* TaRu$_2$In (Fm$\bar{3}$m), (110) face, 4.5 Å thick: GGA-PBEsol (remark: doubtful) density of states within about 0.2 eV of the Fermi level 0.999 states/eV per atom
* MgAg$_3$Ga$_3$ (R$\bar{3}$), (0001) face, 10.4 Å thick: r²SCAN (remark: doubtful) density of states within about 0.2 eV of the Fermi level 0.314 states/eV per atom
* In5Sn6 (C2/m), (110) surface, 16.2 Å film: HSE density of states within about 0.2 eV of the Fermi level 0.406 states/eV per atom
* Sb$_3$Se$_4$ (C2/m), isolated sheet, number of layers: 2: r²SCAN+D3(BJ) (remark: doubtful: the cells may differ in a second way, such as a distortion that only some of them made, so their differences needn't come from the stated change) density of states within about 0.2 eV of the Fermi level 0.203 states/eV per atom
* ScPtAgIn (F-43m): GGA-PBEsol density of states within about 0.2 eV of the Fermi level 0.515 states/eV per atom, mean Fermi velocity 5.704 10⁵ m/s, shear modulus (Hill average) 35.06 GPa, Young's modulus (Hill average) 96.55 GPa, elastic constant C11 147.0 GPa, elastic constant C12 122.8 GPa
* U$_2$PN$_2$ (P$\bar{3}$m1), (10$\bar{1}$1) face, 11.6 Å thick: optPBE-vdW (remark: doubtful: the average over energy may be far from the value at the Fermi level itself, and can even change the other way) density of states within about 0.2 eV of the Fermi level 1.648 states/eV per atom
* ScAgGa (P6$_3$/mmc), (11$\bar{2}$0) face, 6.7 Å thick: r²SCAN+rVV10 density of states within about 0.2 eV of the Fermi level 0.838 states/eV per atom
* Sc$_2$RuGeSi (C2/m), (010) face, 6.1 Å thick: HSE density of states within about 0.2 eV of the Fermi level 0.467 states/eV per atom
* Sr3NiAg (C2/m): HSE density of states within about 0.2 eV of the Fermi level 0.631 states/eV per atom
* CuInSn2 (P4/mmm), (110) surface, 4.5 Å film: HSEsol (remark: doubtful) density of states within about 0.2 eV of the Fermi level 0.479 states/eV per atom
* MgScHf, (100)-cut slab, thickness ≈ 8 Å: rev-vdW-DF2 density of states within about 0.2 eV of the Fermi level 1.288 states/eV per atom
* Pd4Cu3In2 (C2/m), (010) surface, 4.0 Å film: optB88-vdW density of states within about 0.2 eV of the Fermi level 0.517 states/eV per atom